{"formula": "Al at the Σ3 (112) coherent twin (symmetric tilt about [1-10]) in bcc W", "case": "substitutional at W site, 1.36 solute atoms/nm²", "xc": "r2SCAN + Landauer transport", "remark": "this method missed its lab check on pure metals' clean boundaries; the functionals differ widely on the added resistance; may not be converged", "ΔRA relative to the clean boundary [fΩ m²]": 0.186, "area-specific resistance [fΩ m²]": 1.18, "mean probability of electron backscattering at the interface [%]": 49.8, "areal Landauer conductance [×10¹⁵ S/m²]": 0.4212}